{"formula": "Ba6As2O", "sg": "P2_1/c, monoclinic", "xc": "r²SCAN+rVV10", "quadrupole coupling size (O) [MHz]": 0.729, "highest NQR line (O) [MHz]": 0.206}
{"formula": "ferrous molybdate", "sg": "P2/c, monoclinic", "xc": "r²SCAN+U", "electrons per atom (filled shells, Fe 3d)": 6.1, "band centre from the valence band top (filled shells, Fe 3d) [eV]": -3.54, "electrons per atom (filled shells, Mo 4d)": 3.3, "band centre from the valence band top (filled shells, Mo 4d) [eV]": -5.85, "electrons per atom (filled shells, O 2p)": 4.9, "band centre from the valence band top (filled shells, O 2p) [eV]": -4.35}
{"formula": "Sc2Ru5P3 (scandium ruthenium phosphide)", "sg": "Cmc2_1, orthorhombic", "xc": "r²SCAN", "volume [Å³ per atom]": 14.2}
{"formula": "MgTaCoIr intermetallic", "sg": "F-43m, cubic", "xc": "r²SCAN", "elastic constant (C11) [GPa]": 290, "elastic constant (C12) [GPa]": 151, "elastic constant (C44) [GPa]": 125}